First-principles data

When the Ge-O bond-breaking step for Ge (cluster model Ge(GeH3)3-OH) reacting with H3PO4 in water (extra explicit waters: 3, etchant: 1 M, mechanism: associative) is calculated with ωB97M-V/SMD//B3LYP-D4 (remark: this method missed its lab check; no saddle was found, so a constrained structure stands in for it), the ΔG of TS1 for Ge-O bond formation at 25 °C with respect to the separate reactants is 49.1 kJ/mol.